First-principles data

aqueous cleavage of the Si-O bond of Si(CH$_{2}$NH$_{2}$)(OH)$_{2}$-OSiH$_{3}$ (a cluster model of a low-k film or a silane's monolayer) by HF$_{2}$⁻, associative attack at 1 molar etchant, with 3 more water molecules included explicitly
functional: ωB97M-V/SMD//B3LYP-D4
remark: this method missed its lab check
electronic energy ΔE of the second TS (rupture of the Si–O bond) measured from the separated reactants: -59.2 kJ/mol

oxidation of In(OH)$_{2}$(H$_{2}$O)-AsH$_{2}$ (cluster representation of InAs) at its In–As bond by the aqueous H$_{2}$O$_{2}$/H$_{3}$O⁺ system, 1 mol dm⁻³ preassociated etchant, 3 further water molecules treated explicitly, oxidation in more than one elementary step
functional: ωB97M-V/SMD//B3LYP-D4
remark: this method missed its lab check; includes the metal's uptake of water; the metal may hold too few waters
electronic energy change from the separated reactants to the second transition state, in which a new In–O bond is formed: -379.3 kJ/mol
electronic energy of the second intermediate relative to the separated reactants (with the bond whole and a new group other than water on the metal after the oxidant has split): -401.3 kJ/mol